DD-RSH-CAM gives a platinum dopant on a germanium site in quartz-type GeO2 a r_min(Pt–O), charge state q = +4 of 1.91 angstrom, an off-center displacement of Pt (charge state +4) of 2.02 angstrom, a r_min(Pt–O), charge state q = +2 of 1.87 angstrom, an off-center displacement of Pt (charge state +2) of 1.19 angstrom, a r_min(Pt–O), charge state q = 0 of 1.90 angstrom and an off-center displacement of Pt (charge state 0) of 0.12 angstrom. r2SCAN gives a platinum dopant on a lithium site in LiNbO3-type LiTaO3 a r_min(Pt–O), charge state q = +3 of 2.01 angstrom, an off-center displacement of Pt (charge state +3) of 0.28 angstrom, a r_min(Pt–O), charge state q = +1 of 2.04 angstrom, an off-center displacement of Pt (charge state +1) of 0.26 angstrom, a r_min(Pt–O), charge state q = -1 of 2.01 angstrom and an off-center displacement of Pt (charge state -1) of 0.88 angstrom. DD-RSH-CAM gives a platinum interstitial in C-type La2O3 a r_min(Pt–O), charge state q = +5 of 1.96 angstrom, a r_min(Pt–O), charge state q = +4 of 2.04 angstrom, a r_min(Pt–O), charge state q = +2 of 2.06 angstrom and a r_min(Pt–O), charge state q = 0 of 1.99 angstrom.